monoclinic ZrO$_{2}$, complex formed by a Nb-on-Zr substitution and a Sr-on-Zr substitution, 0 charge state, S = 1/2, symmetry close to C1; PBEsol on HSE06 geometries (remark: this charge is never the stable one); net spin magnetization summed over all Nb sites 0.00 electrons; net spin magnetization summed over all O sites 1.00 electrons; net spin magnetization summed over all Sr sites 0.02 electrons; net spin magnetization summed over all Zr sites -0.02 electrons